At the DFT (PBE) level, rhombohedral VTiC$_2$ (R-3m) shows an incompressibility of 279 GPa.